Relaxed structures from a DFT study of As on Si's site near the interface of pseudomorphic Si0.75Ge0.25 on Si(001)

They can include metastable forms and reference structures, such as a clean host or a free molecule. Learned potentials proposed many of the starting structures, and made any amorphous part.

A periodic cell (AsGe30Si209, charge -1), relaxed in r2SCAN:
240
Lattice="12.174 0 0 0 12.174 0 0 0 32.9198" pbc="T T T"
Si 7.914 0.601 0.692
Si 11.562 1.856 0.697
Si 3.037 3.034 0.714
Si 6.679 4.289 0.694
Ge 10.342 5.477 0.719
Si 1.828 6.687 0.713
Si 5.469 7.928 0.711
Ge 9.12 9.137 0.718
Ge 0.628 10.311 0.695
Si 4.268 11.567 0.719
Ge 0.012 0.028 2.091
Si 3.658 1.217 2.083
Ge 7.309 2.445 2.086
Si 10.967 3.635 2.109
Si 2.406 4.852 2.065
Si 6.105 6.11 2.058
Si 9.749 7.311 2.123
Si 1.229 8.482 2.112
Si 4.856 9.74 2.091
Si 8.472 10.98 2.091
Ge 4.248 5.498 3.441
Si 7.91 6.712 3.44
Si 1.864 0.612 3.469
Si 5.469 1.8 3.463
Si 9.162 3.032 3.479
Si 0.603 4.277 3.462
Si 11.579 7.896 3.479
Si 3.039 9.137 3.469
Si 6.67 10.354 3.464
Ge 10.306 11.57 3.499
Si 6.088 0.005 4.841
Si 3.611 7.32 4.843
Si 7.295 8.518 4.793
Si 10.973 9.712 4.831
Si 2.466 10.975 4.826
Si 9.72 1.246 4.894
Ge 1.21 2.436 4.869
Ge 4.869 3.627 4.877
Ge 8.531 4.88 4.855
Si 0.003 6.078 4.858
Si 7.888 0.642 6.223
Si 1.822 6.683 6.225
Ge 5.48 7.884 6.207
Ge 9.136 9.082 6.204
Ge 0.62 10.369 6.224
Si 4.261 11.617 6.202
Si 11.536 1.827 6.27
Si 3.031 3.05 6.283
Si 6.707 4.254 6.264
Si 10.381 5.466 6.253
Si 0 0.029 7.642
Si 3.657 1.226 7.619
Si 7.304 2.44 7.62
Si 10.959 3.651 7.637
Si 2.429 4.878 7.622
Si 6.08 6.052 7.625
Si 9.722 7.25 7.619
Si 1.209 8.499 7.582
Ge 4.883 9.786 7.599
Ge 8.539 10.977 7.614
Si 1.834 0.631 8.988
Si 5.477 1.855 8.979
Si 9.127 3.031 8.994
Si 0.614 4.266 8.999
Si 4.261 5.444 8.987
Si 7.905 6.649 8.973
Ge 11.556 7.916 9
Ge 3.007 9.144 8.997
Si 6.712 10.355 8.999
Si 10.377 11.577 9.022
Ge 6.12 0.028 10.373
Si 9.732 1.214 10.367
Si 1.254 2.453 10.357
Si 4.867 3.645 10.382
Si 8.487 4.843 10.352
Si 0.026 6.075 10.379
Ge 3.66 7.268 10.404
Ge 7.314 8.503 10.374
Si 10.952 9.762 10.406
Si 2.379 10.986 10.369
Ge 11.592 1.798 11.743
Si 6.691 4.255 11.75
Ge 10.322 5.508 11.729
Si 7.952 0.629 11.784
Si 3.045 3.054 11.758
Si 1.81 6.672 11.785
Si 5.5 7.872 11.789
Si 9.138 9.161 11.773
Si 0.609 10.343 11.762
Ge 4.223 11.579 11.756
Si 3.614 1.238 13.144
Si 7.324 2.453 13.122
Si 2.448 4.865 13.145
Si 9.694 7.334 13.13
Si 1.242 8.524 13.113
Si 8.529 10.969 13.147
Ge 10.955 3.66 13.173
Si 6.098 6.06 13.15
Ge 4.885 9.712 13.172
Si 0.012 12.133 13.157
Si 1.827 0.574 14.514
Ge 5.478 1.831 14.521
Si 9.093 3.072 14.533
Si 0.652 4.256 14.518
Si 4.266 5.473 14.519
Si 7.909 6.7 14.52
Ge 11.554 7.946 14.494
Si 3.023 9.105 14.537
Si 6.732 10.359 14.544
Si 10.354 11.56 14.511
Ge 9.715 1.22 15.906
Ge 1.23 2.416 15.915
Si 4.874 3.682 15.918
Si 8.512 4.887 15.902
Ge 0.005 6.073 15.916
Si 3.676 7.303 15.89
Si 7.314 8.522 15.892
Si 10.929 9.761 15.909
Si 2.447 10.94 15.891
Si 6.087 12.153 15.917
Si 0.585 10.409 17.232
Si 7.878 0.596 17.301
Si 11.557 1.824 17.306
Si 3.076 3.056 17.292
Si 6.7 4.274 17.275
Si 10.324 5.457 17.291
Si 1.889 6.649 17.259
Si 5.491 7.917 17.26
Si 9.123 9.132 17.274
Si 4.255 11.564 17.267
Si 3.662 1.218 18.642
Si 7.298 2.441 18.64
Si 6.094 6.097 18.636
Si 9.734 7.301 18.627
As 1.222 8.527 18.641
Si 4.872 9.739 18.619
Si 8.508 10.947 18.648
Si 12.167 0.004 18.668
Si 10.945 3.646 18.661
Si 2.451 4.86 18.674
Si 1.832 0.62 20.006
Si 5.481 1.827 20.01
Si 9.12 3.039 20.014
Si 0.606 4.258 20.011
Si 4.28 5.481 20.015
Si 7.918 6.7 20.01
Si 11.513 7.903 20.049
Si 3.098 9.148 20.049
Si 6.684 10.343 20.013
Si 10.333 11.563 20.011
Si 6.086 0 21.369
Si 9.732 1.216 21.376
Si 1.216 2.436 21.374
Si 4.873 3.65 21.376
Si 8.52 4.87 21.368
Si 0.01 6.079 21.378
Si 3.654 7.29 21.381
Si 7.301 8.521 21.372
Si 10.95 9.755 21.382
Si 2.424 10.972 21.376
Si 7.909 0.606 22.736
Si 11.562 1.827 22.731
Si 3.043 3.048 22.732
Si 6.698 4.261 22.735
Si 10.343 5.482 22.729
Si 1.827 6.698 22.741
Si 5.48 7.919 22.738
Si 9.123 9.128 22.737
Si 0.605 10.353 22.739
Si 4.263 11.566 22.731
Si 12.168 0.006 24.098
Si 3.647 1.219 24.093
Si 7.303 2.433 24.094
Si 10.956 3.655 24.093
Si 2.434 4.869 24.097
Si 6.084 6.086 24.095
Si 9.738 7.304 24.095
Si 1.215 8.525 24.099
Si 4.867 9.742 24.095
Si 8.518 10.957 24.099
Si 1.823 0.614 25.456
Si 5.476 1.826 25.452
Si 9.129 3.045 25.454
Si 0.606 4.264 25.457
Si 4.26 5.48 25.456
Si 7.912 6.696 25.455
Si 11.562 7.916 25.457
Si 3.042 9.135 25.456
Si 6.692 10.349 25.457
Si 10.345 11.569 25.459
Si 6.082 0.001 26.816
Si 9.737 1.221 26.818
Si 1.216 2.439 26.816
Si 4.867 3.651 26.812
Si 8.517 4.867 26.815
Si 12.17 6.089 26.817
Si 3.65 7.306 26.812
Si 7.304 8.522 26.815
Si 10.954 9.742 26.816
Si 2.433 10.962 26.815
Si 7.908 0.612 28.175
Si 11.565 1.832 28.177
Si 3.044 3.047 28.175
Si 6.691 4.259 28.176
Si 10.343 5.477 28.174
Si 1.826 6.7 28.174
Si 5.477 7.912 28.171
Si 9.128 9.134 28.176
Si 0.609 10.352 28.174
Si 4.257 11.57 28.178
Si 0.002 0.004 29.535
Si 3.65 1.223 29.54
Si 7.297 2.433 29.539
Si 10.954 3.655 29.543
Si 2.435 4.875 29.534
Si 6.077 6.085 29.533
Si 9.731 7.302 29.531
Si 1.219 8.527 29.535
Si 4.87 9.737 29.529
Si 8.519 10.962 29.537
Si 1.826 0.612 30.9
Si 5.473 1.829 30.907
Si 9.123 3.042 30.898
Si 0.614 4.267 30.897
Si 4.255 5.482 30.904
Si 7.901 6.698 30.889
Si 11.562 7.91 30.883
Si 3.051 9.128 30.895
Si 6.69 10.352 30.893
Si 10.35 11.576 30.891
Si 8.494 4.868 32.243
Si 7.274 8.517 32.246
Si 10.951 9.737 32.225
Si 2.471 10.963 32.245
Si 9.741 1.22 32.264
Si 1.218 2.44 32.259
Si 4.855 3.655 32.268
Si 0.017 6.099 32.25
Si 3.648 7.306 32.271
Si 6.085 12.172 32.263

A periodic cell (AsGe30Si209, net moment 1 μB), relaxed in r2SCAN:
240
Lattice="12.174 0 0 0 12.174 0 0 0 32.9198" pbc="T T T"
Si 7.914 0.6 0.692
Si 11.562 1.855 0.697
Si 3.037 3.034 0.715
Si 6.679 4.288 0.694
Ge 10.343 5.477 0.719
Si 1.829 6.686 0.713
Si 5.469 7.927 0.711
Ge 9.12 9.136 0.718
Ge 0.628 10.311 0.695
Si 4.268 11.567 0.719
Ge 0.012 0.027 2.091
Si 3.658 1.217 2.084
Ge 7.309 2.445 2.086
Si 10.968 3.634 2.109
Si 2.406 4.852 2.065
Si 6.105 6.109 2.059
Si 9.749 7.311 2.123
Si 1.229 8.482 2.112
Si 4.856 9.74 2.091
Si 8.472 10.979 2.091
Ge 4.249 5.498 3.441
Si 7.91 6.711 3.441
Si 1.863 0.611 3.47
Si 5.469 1.799 3.464
Si 9.162 3.031 3.479
Si 0.602 4.276 3.462
Si 11.58 7.896 3.479
Si 3.039 9.137 3.469
Si 6.67 10.354 3.464
Ge 10.306 11.569 3.499
Si 6.088 0.004 4.841
Si 3.611 7.319 4.843
Si 7.295 8.518 4.794
Si 10.973 9.711 4.831
Si 2.465 10.975 4.827
Si 9.72 1.245 4.895
Ge 1.21 2.436 4.87
Ge 4.869 3.627 4.878
Ge 8.531 4.879 4.855
Si 0.004 6.078 4.858
Si 7.888 0.641 6.224
Si 1.822 6.683 6.225
Ge 5.48 7.884 6.206
Ge 9.135 9.082 6.204
Ge 0.62 10.368 6.224
Si 4.261 11.616 6.202
Si 11.535 1.827 6.27
Si 3.031 3.05 6.284
Si 6.707 4.254 6.263
Si 10.381 5.466 6.252
Si -0.001 0.028 7.642
Si 3.656 1.226 7.619
Si 7.304 2.44 7.62
Si 10.958 3.651 7.638
Si 2.429 4.878 7.623
Si 6.08 6.053 7.625
Si 9.722 7.25 7.618
Si 1.209 8.499 7.582
Ge 4.882 9.786 7.599
Ge 8.538 10.977 7.614
Si 1.834 0.631 8.988
Si 5.477 1.855 8.98
Si 9.126 3.031 8.995
Si 0.614 4.266 8.999
Si 4.261 5.444 8.987
Si 7.905 6.649 8.973
Ge 11.555 7.916 9
Ge 3.006 9.144 8.997
Si 6.711 10.355 8.999
Si 10.376 11.577 9.022
Ge 6.119 0.027 10.373
Si 9.732 1.213 10.367
Si 1.253 2.453 10.357
Si 4.866 3.645 10.381
Si 8.486 4.843 10.352
Si 0.026 6.076 10.38
Ge 3.66 7.269 10.403
Ge 7.314 8.504 10.373
Si 10.952 9.762 10.406
Si 2.379 10.986 10.369
Ge 11.591 1.799 11.742
Ge 10.321 5.508 11.729
Si 7.952 0.629 11.784
Si 3.045 3.053 11.757
Si 6.689 4.256 11.75
Si 1.81 6.672 11.785
Si 5.499 7.873 11.788
Si 9.137 9.161 11.773
Si 0.608 10.344 11.762
Ge 4.222 11.58 11.756
Si 3.614 1.238 13.144
Si 7.323 2.453 13.122
Si 2.448 4.865 13.144
Si 9.694 7.335 13.131
Si 1.241 8.524 13.113
Si 8.529 10.97 13.148
Ge 10.954 3.66 13.172
Si 6.097 6.062 13.151
Ge 4.884 9.714 13.172
Si 0.011 12.134 13.157
Si 1.825 0.576 14.513
Ge 5.477 1.832 14.521
Si 9.093 3.072 14.532
Si 0.65 4.255 14.517
Si 4.265 5.473 14.52
Si 7.907 6.7 14.521
Ge 11.554 7.946 14.494
Si 3.022 9.106 14.537
Si 6.731 10.36 14.544
Si 10.354 11.561 14.511
Ge 9.715 1.221 15.906
Ge 1.23 2.417 15.915
Si 4.875 3.682 15.917
Si 8.511 4.887 15.901
Ge 0.002 6.073 15.915
Si 3.675 7.304 15.891
Si 7.314 8.523 15.892
Si 10.93 9.76 15.909
Si 2.448 10.941 15.89
Si 6.087 12.154 15.916
Si 0.587 10.409 17.233
Si 7.878 0.597 17.3
Si 11.556 1.825 17.305
Si 3.076 3.055 17.291
Si 6.7 4.274 17.275
Si 10.323 5.456 17.29
Si 1.884 6.649 17.26
Si 5.491 7.916 17.261
Si 9.123 9.133 17.274
Si 4.255 11.566 17.267
Si 3.662 1.219 18.642
Si 7.298 2.442 18.641
Si 6.095 6.096 18.637
Si 9.732 7.301 18.626
As 1.222 8.529 18.641
Si 4.874 9.74 18.619
Si 8.507 10.948 18.647
Si 12.167 0.006 18.668
Si 10.946 3.646 18.66
Si 2.451 4.86 18.674
Si 1.832 0.62 20.005
Si 5.481 1.828 20.01
Si 9.12 3.04 20.013
Si 0.606 4.258 20.01
Si 4.28 5.481 20.014
Si 7.917 6.7 20.011
Si 11.515 7.901 20.045
Si 3.096 9.15 20.047
Si 6.685 10.344 20.013
Si 10.332 11.564 20.01
Si 6.086 0.001 21.369
Si 9.732 1.217 21.375
Si 1.217 2.437 21.374
Si 4.873 3.651 21.376
Si 8.52 4.87 21.369
Si 0.011 6.078 21.378
Si 3.654 7.29 21.381
Si 7.301 8.522 21.372
Si 10.952 9.755 21.38
Si 2.425 10.973 21.377
Si 7.91 0.606 22.735
Si 11.562 1.827 22.731
Si 3.043 3.048 22.732
Si 6.698 4.261 22.735
Si 10.343 5.482 22.729
Si 1.827 6.699 22.742
Si 5.48 7.919 22.737
Si 9.125 9.127 22.736
Si 0.606 10.352 22.739
Si 4.264 11.567 22.732
Si 12.169 0.006 24.097
Si 3.648 1.22 24.093
Si 7.304 2.434 24.094
Si 10.957 3.655 24.093
Si 2.434 4.869 24.097
Si 6.084 6.086 24.095
Si 9.738 7.304 24.095
Si 1.215 8.526 24.099
Si 4.868 9.742 24.095
Si 8.521 10.957 24.098
Si 1.824 0.613 25.456
Si 5.476 1.826 25.452
Si 9.129 3.045 25.453
Si 0.606 4.264 25.456
Si 4.26 5.48 25.455
Si 7.912 6.696 25.455
Si 11.562 7.915 25.458
Si 3.043 9.135 25.456
Si 6.694 10.348 25.456
Si 10.345 11.568 25.458
Si 6.083 0.001 26.815
Si 9.738 1.221 26.818
Si 1.216 2.439 26.816
Si 4.868 3.651 26.812
Si 8.518 4.867 26.815
Si 12.171 6.089 26.818
Si 3.65 7.306 26.812
Si 7.304 8.522 26.815
Si 10.955 9.742 26.817
Si 2.433 10.962 26.815
Si 7.908 0.611 28.175
Si 11.565 1.832 28.178
Si 3.044 3.047 28.175
Si 6.691 4.258 28.176
Si 10.343 5.476 28.175
Si 1.826 6.7 28.174
Si 5.477 7.912 28.171
Si 9.129 9.134 28.177
Si 0.609 10.351 28.174
Si 4.258 11.569 28.177
Si 0.003 0.004 29.535
Si 3.651 1.223 29.539
Si 7.297 2.433 29.539
Si 10.954 3.655 29.544
Si 2.435 4.875 29.534
Si 6.077 6.085 29.533
Si 9.732 7.302 29.532
Si 1.219 8.527 29.535
Si 4.871 9.737 29.529
Si 8.519 10.962 29.537
Si 1.827 0.611 30.899
Si 5.473 1.829 30.907
Si 9.123 3.041 30.898
Si 0.614 4.266 30.897
Si 4.255 5.482 30.903
Si 7.901 6.698 30.889
Si 11.562 7.91 30.884
Si 3.052 9.127 30.895
Si 6.69 10.351 30.893
Si 10.35 11.575 30.891
Si 8.494 4.868 32.243
Si 7.274 8.517 32.247
Si 10.952 9.737 32.226
Si 2.471 10.962 32.246
Si 9.741 1.22 32.264
Si 1.218 2.439 32.26
Si 4.856 3.655 32.269
Si 0.018 6.099 32.251
Si 3.648 7.306 32.271
Si 6.085 12.172 32.263

A periodic cell (AsGe30Si209, charge +1), relaxed in r2SCAN:
240
Lattice="12.174 0 0 0 12.174 0 0 0 32.9198" pbc="T T T"
Si 7.914 0.599 0.692
Si 11.562 1.853 0.697
Si 3.037 3.032 0.715
Si 6.679 4.286 0.694
Ge 10.343 5.475 0.719
Si 1.828 6.685 0.713
Si 5.469 7.926 0.71
Ge 9.12 9.135 0.718
Ge 0.627 10.309 0.695
Si 4.268 11.565 0.719
Ge 0.011 0.025 2.091
Si 3.658 1.216 2.084
Ge 7.309 2.443 2.086
Si 10.967 3.633 2.109
Si 2.406 4.85 2.065
Si 6.105 6.108 2.059
Si 9.749 7.309 2.122
Si 1.229 8.48 2.111
Si 4.856 9.739 2.091
Si 8.472 10.978 2.091
Ge 4.248 5.497 3.441
Si 7.91 6.71 3.44
Si 1.862 0.61 3.47
Si 5.468 1.798 3.464
Si 9.161 3.03 3.479
Si 0.602 4.275 3.462
Si 11.579 7.895 3.478
Si 3.039 9.136 3.468
Si 6.67 10.353 3.464
Ge 10.306 11.568 3.499
Si 6.087 0.003 4.841
Si 3.611 7.319 4.842
Si 7.294 8.517 4.793
Si 10.972 9.71 4.83
Si 2.464 10.974 4.826
Si 9.719 1.244 4.894
Ge 1.209 2.435 4.87
Ge 4.868 3.627 4.877
Ge 8.531 4.878 4.855
Si 0.003 6.077 4.857
Si 7.886 0.64 6.224
Si 1.821 6.682 6.225
Ge 5.478 7.883 6.205
Ge 9.134 9.081 6.203
Ge 0.618 10.367 6.223
Si 4.26 11.615 6.202
Si 11.534 1.826 6.27
Si 3.029 3.049 6.283
Si 6.705 4.253 6.262
Si 10.38 5.465 6.252
Si 12.172 0.028 7.641
Si 3.655 1.225 7.619
Si 7.302 2.439 7.62
Si 10.956 3.651 7.638
Si 2.427 4.877 7.623
Si 6.079 6.053 7.624
Si 9.721 7.249 7.617
Si 1.207 8.499 7.582
Ge 4.881 9.785 7.598
Ge 8.537 10.976 7.613
Si 1.832 0.63 8.987
Si 5.476 1.854 8.98
Si 9.124 3.031 8.996
Si 0.612 4.266 8.999
Si 4.26 5.444 8.987
Si 7.903 6.649 8.973
Ge 11.554 7.915 8.999
Ge 3.005 9.144 8.996
Si 6.709 10.355 8.998
Si 10.374 11.576 9.021
Ge 6.118 0.026 10.373
Si 9.73 1.213 10.366
Si 1.251 2.453 10.357
Si 4.864 3.644 10.38
Si 8.483 4.844 10.352
Si 0.023 6.076 10.379
Ge 3.658 7.269 10.402
Ge 7.313 8.504 10.372
Si 10.951 9.761 10.405
Si 2.378 10.985 10.369
Ge 11.589 1.799 11.741
Ge 10.319 5.507 11.729
Si 7.95 0.628 11.784
Si 3.043 3.052 11.756
Si 6.684 4.256 11.751
Si 1.808 6.672 11.784
Si 5.497 7.873 11.787
Si 9.135 9.16 11.772
Si 0.606 10.344 11.761
Ge 4.221 11.58 11.755
Si 3.612 1.238 13.144
Si 7.32 2.453 13.122
Si 2.446 4.865 13.143
Si 9.692 7.334 13.131
Si 1.239 8.524 13.112
Si 8.529 10.969 13.149
Ge 10.953 3.661 13.171
Si 6.093 6.064 13.153
Ge 4.883 9.714 13.171
Si 0.009 12.135 13.155
Si 1.822 0.577 14.511
Ge 5.475 1.831 14.52
Si 9.092 3.071 14.531
Si 0.648 4.254 14.515
Si 4.26 5.473 14.521
Si 7.904 6.7 14.521
Ge 11.553 7.945 14.492
Si 3.02 9.107 14.535
Si 6.729 10.36 14.544
Si 10.354 11.56 14.512
Ge 9.713 1.221 15.905
Ge 1.228 2.418 15.914
Si 4.874 3.681 15.916
Si 8.508 4.886 15.9
Ge 12.172 6.072 15.913
Si 3.671 7.306 15.893
Si 7.312 8.524 15.893
Si 10.93 9.758 15.91
Si 2.448 10.942 15.889
Si 6.086 12.155 15.914
Si 0.589 10.407 17.235
Si 7.877 0.598 17.299
Si 11.554 1.825 17.302
Si 3.075 3.055 17.289
Si 6.698 4.272 17.274
Si 10.322 5.453 17.29
Si 1.876 6.65 17.263
Si 5.49 7.915 17.262
Si 9.12 9.133 17.275
Si 4.254 11.568 17.267
Si 3.662 1.221 18.643
Si 7.296 2.441 18.642
Si 6.095 6.095 18.638
Si 9.73 7.3 18.625
As 1.223 8.53 18.641
Si 4.876 9.742 18.62
Si 8.506 10.95 18.647
Si 12.167 0.007 18.668
Si 10.946 3.645 18.66
Si 2.449 4.86 18.675
Si 1.832 0.62 20.004
Si 5.481 1.828 20.011
Si 9.119 3.038 20.013
Si 0.604 4.256 20.009
Si 4.281 5.479 20.014
Si 7.914 6.7 20.012
Si 11.519 7.896 20.039
Si 3.094 9.152 20.044
Si 6.686 10.344 20.015
Si 10.331 11.564 20.009
Si 6.087 0.002 21.37
Si 9.733 1.216 21.375
Si 1.216 2.436 21.376
Si 4.873 3.65 21.376
Si 8.518 4.869 21.369
Si 0.012 6.076 21.379
Si 3.652 7.29 21.38
Si 7.301 8.521 21.373
Si 10.955 9.754 21.378
Si 2.425 10.975 21.378
Si 7.911 0.605 22.735
Si 11.562 1.826 22.731
Si 3.043 3.046 22.733
Si 6.697 4.26 22.736
Si 10.341 5.481 22.73
Si 1.826 6.699 22.744
Si 5.479 7.917 22.737
Si 9.126 9.125 22.735
Si 0.608 10.349 22.741
Si 4.266 11.566 22.734
Si 12.171 0.005 24.097
Si 3.649 1.219 24.093
Si 7.305 2.433 24.094
Si 10.957 3.654 24.092
Si 2.434 4.868 24.098
Si 6.084 6.085 24.095
Si 9.739 7.303 24.096
Si 1.216 8.525 24.101
Si 4.869 9.741 24.096
Si 8.524 10.956 24.096
Si 1.825 0.612 25.455
Si 5.478 1.824 25.452
Si 9.13 3.043 25.453
Si 0.606 4.263 25.456
Si 4.26 5.478 25.456
Si 7.911 6.695 25.455
Si 11.562 7.914 25.458
Si 3.044 9.134 25.457
Si 6.696 10.346 25.455
Si 10.347 11.566 25.459
Si 6.085 -0.001 26.814
Si 9.739 1.22 26.819
Si 1.216 2.438 26.817
Si 4.868 3.65 26.813
Si 8.518 4.866 26.815
Si 12.171 6.088 26.818
Si 3.651 7.305 26.813
Si 7.305 8.52 26.815
Si 10.956 9.741 26.818
Si 2.434 10.961 26.816
Si 7.909 0.609 28.175
Si 11.566 1.83 28.179
Si 3.044 3.045 28.175
Si 6.691 4.257 28.176
Si 10.343 5.475 28.175
Si 1.826 6.699 28.175
Si 5.478 7.91 28.171
Si 9.129 9.132 28.177
Si 0.61 10.35 28.175
Si 4.259 11.567 28.177
Si 0.004 0.002 29.535
Si 3.652 1.221 29.539
Si 7.298 2.432 29.539
Si 10.955 3.654 29.544
Si 2.436 4.873 29.534
Si 6.078 6.083 29.533
Si 9.732 7.301 29.532
Si 1.22 8.525 29.536
Si 4.872 9.735 29.529
Si 8.52 10.96 29.538
Si 1.827 0.609 30.899
Si 5.473 1.827 30.907
Si 9.123 3.04 30.898
Si 0.614 4.265 30.897
Si 4.255 5.48 30.903
Si 7.901 6.696 30.889
Si 11.562 7.908 30.884
Si 3.053 9.126 30.895
Si 6.69 10.35 30.893
Si 10.35 11.573 30.891
Si 8.495 4.866 32.244
Si 7.275 8.515 32.247
Si 10.952 9.735 32.227
Si 2.471 10.96 32.246
Si 9.741 1.218 32.264
Si 1.219 2.438 32.259
Si 4.856 3.654 32.269
Si 0.017 6.097 32.251
Si 3.649 7.304 32.271
Si 6.085 12.171 32.264
